Computed values

Calculations on rhombohedral Mg3Ga2O6 in #160 with r2SCAN+rVV10 yield a volume of 11.0 Å³ per atom.
With PBEsol, we obtain for Pd2F5 in C2/c a formation energy per atom of -1.17 eV atom⁻¹.
With r2SCANh, we obtain for orthorhombic LiTcO4 in #63 (on the lattice of LiMnO4) a calculated band-gap energy of 4.25 eV.
Calculations on CuAgSb2O4 in P1 with r2SCAN yield a conduction-band effective mass of 0.66 m_e.
With PET-OMAD-S (machine-learned potential), we obtain for tetragonal Ge2SSe in #123 a minimum optical phonon frequency ω_min at the Γ point (imaginary modes negative) of -117.7 1/cm.
With r2SCAN, we obtain for trigonal AlScPt2Ga2 in #164 a formation energy per atom of -0.88 eV atom⁻¹.
Calculations on tetragonal VMoNi12In2 in #139 with r2SCAN yield a DOS near E_F (about ±0.4 eV) of 0.737 states/eV per atom.
Calculations on hexagonal Ti3Co2Au3 in #189 with rMS-RPBEl yield a DOS near E_F (about ±0.2 eV) of 0.704 states/eV per atom.
With MACE-MPA-0 (machine-learned potential), we obtain for Ni3Co4 in I4/mmm (remark: without LO-TO splitting) an ω_max(Γ) of 233 1/cm.
Calculations on rhombohedral BaSrScSbO6 in #146 with LDA yield a conduction-band effective mass of 0.60 m_e.
Calculations on ZrCo2Al in Pm-3m with r2SCAN yield a calculated band-gap energy of 0.00 eV.
Calculations on tetragonal Al3B2P5 in #119 with HSE06 yield a volume of 16.6 Å³ per atom.
With PBEsol, we obtain for Pb3Mn5S8 in P3m1 (remark: not the ground state) a formation energy per atom of -0.34 eV atom⁻¹.
Calculations on AgNi2VS4 in P-42m (+1% biaxial strain in the (001) plane) with PBEsol yield an a-axis lattice constant of 5.311 angstrom, a unit cell dimension c of 5.650 angstrom, a mass density of 4.215 g/cm3, an average nearest-neighbor distance of 2.243 angstrom, a distance from nickel to the closest atom in its first coordination shell of 2.207 angstrom and a maximum first-shell Ni–neighbour separation r_max of 2.207 angstrom.
Calculations on trigonal Co2Pt in #164 (+1% biaxial strain in the (0001) plane) with PBEsol+SOC yield a DOS near E_F (about ±0.2 eV) of 0.917 states/eV per atom, a highest spin magnetic moment among all atomic sites of 1.760 μB and a highest atom-resolved orbital moment m_L in absolute value of 0.091 μB.
Calculations on hexagonal Ni5Si in #189 with PET-OMat-S (machine-learned potential) yield a volume of 10.7 Å³ per atom.